Calculated properties

| formula | space group | case | functional | remark | result |
|---|---|---|---|---|---|
| diamond cubic Si | Fd-3m | interstitial Be, charge +1, spin 1/2, about D3d symmetry, nucleus: Si with 4 Si at 2.35 to 2.36 Å, 3.56 Å from the atom with the most spin, mean of 2 alike | DD-PBE0 on HSE06 geometries | - | net spin on the atom (in its Voronoi cell) 0.012 electrons |
| C | Fd-3m | vanadium (V, which isn't a vacancy) on C's site, charge 0, spin 1/2, about D2d symmetry, nucleus: V with 12 C at 1.81 to 2.58 Å, part of the defect and with the most spin | PBEsol on HSE06 geometries | not a gapped ground state in this method | net spin on the atom (in its Voronoi cell) 0.840 electrons |
| monoclinic hafnium dioxide | - | calcium-for-hafnium substitution, charge -1, spin 1/2, about C1 symmetry, nucleus: O with 3 Hf at 2.04 to 2.19 Å, 2.74 Å from the atom with the most spin | r²SCAN on HSE06 geometries | this charge is never the stable one | net spin on the atom (in its Voronoi cell) 0.058 electrons |
| 4H-SiC | P63mc | P on C's site next to Ti on Si's site, 4H polytype, charge 0, spin 1/2, on the quasi-cubic site of C and the quasi-cubic site of Si, about Cs symmetry, nucleus: C with 3 Si at 1.83 to 1.84 Å and 1 Ti at 2.04 Å, 2.04 Å from the atom with the most spin, mean of 2 alike | r²SCAN on HSE06 geometries | not fully relaxed | net spin on the atom (in its Voronoi cell) 0.028 electrons |
| diamond-cubic germanium | Fd-3m | complex of substitutional arsenic and a vacancy, at the measured lattice, charge 0, spin 1/2, about Cs symmetry, nucleus: Ge with 3 Ge at 2.47 to 2.48 Å, with the most spin | HSE | probably depends on the cell's size; sensitive to the k-mesh | net spin on the atom (in its Voronoi cell) 0.317 electrons; net s spin on the atom (in its PAW sphere) 0.049 electrons; net p spin on the atom (in its PAW sphere) 0.140 electrons; net d spin on the atom (in its PAW sphere) -0.001 electrons |
| monoclinic ZrO2 | P21/c | N on O's site next to Ti on Zr's site, charge +2, spin 1/2, on the O site with 3 Zr at a mean 2.09 Å, about C1 symmetry, nucleus: Zr with 6 O at 2.05 to 2.27 Å and 1 N at 2.37 Å, 2.37 Å from the atom with the most spin | DD-PBE0 on HSE06 geometries | - | net spin on the atom (in its Voronoi cell) -0.004 electrons |
| wurtzite aluminum nitride | - | complex of a hafnium-for-aluminum substitution and an aluminum-site vacancy, charge -1, spin 1/2, about C1 symmetry, nucleus: Al with 4 N at 1.87 to 1.89 Å, 1.89 Å from the atom with the most spin | PBEsol on HSE06 geometries | - | net spin on the atom (in its Voronoi cell) 0.004 electrons |
| cubic boron nitride | - | silicon-for-boron substitution, charge 0, spin 1/2, about C3v symmetry, nucleus: Si with 4 N at 1.68 to 1.69 Å, part of the defect and with the most spin | HSE | this charge is never the stable one; the cell is far too small for this state | net spin on the atom (in its Voronoi cell) 0.041 electrons; net s spin on the atom (in its PAW sphere) 0.001 electrons; net p spin on the atom (in its PAW sphere) 0.013 electrons; net d spin on the atom (in its PAW sphere) 0.010 electrons |
| zinc-blende gallium(III) phosphide | F-43m | complex of a magnesium-for-gallium substitution and a phosphorus-site vacancy, charge +1, spin 1/2, about C3v symmetry, nucleus: P with 3 Ga at 2.32 to 2.35 Å and 1 Mg at 2.46 Å, 4.65 Å from the atom with the most spin, mean of 3 alike | DD-PBE0 on HSE06 geometries | this charge is never the stable one | net spin on the atom (in its Voronoi cell) 0.012 electrons |
| zinc-blende Si0.5Ge0.5 | - | manganese in an interstitial position, an ordered alloy, charge 0, spin 3/2, about C3v symmetry, nucleus: Si with 4 Ge at 2.40 Å, 4.59 Å from the atom with the most spin, mean of 6 alike | HSE | the ground state is unsure | net spin on the atom (in its Voronoi cell) -0.004 electrons; net s spin on the atom (in its PAW sphere) -0.001 electrons |
| bixbyite indium sesquioxide | - | complex of a hafnium-for-indium substitution and an oxygen self-interstitial, charge 0, spin 1/2, on the In site with 6 O at a mean 2.19 Å, about C1 symmetry, nucleus: In with 6 O at 2.12 to 2.27 Å, 2.58 Å from the atom with the most spin | DD-PBE0 on HSE06 geometries | this charge is never the stable one | net spin on the atom (in its Voronoi cell) 0.003 electrons |
| sapphire (aluminium oxide) | - | complex of a carbon-for-aluminum substitution and a chlorine-for-oxygen substitution, charge +1, spin 1/2, about C1 symmetry, nucleus: Cl with 3 Al at 2.13 to 2.27 Å and 1 C at 2.39 Å, part of the defect, 2.39 Å from the atom with the most spin | PBEsol on HSE06 geometries | - | net spin on the atom (in its Voronoi cell) 0.059 electrons |